Calculated properties

## glassy BaO–TiO2–TeO2 (34 mol% BaO, 7 mol% TiO2, 59 mol% TeO2)
r2SCAN+rVV10 results
remark: a learned potential made the glass
density d: 5.19 g cm⁻³

## amorphous Ge25Sb9Te40Se26
r2SCAN with HSE06's shift results
remark: a learned potential made the glass
optical constant n at 1550 nm: 3.593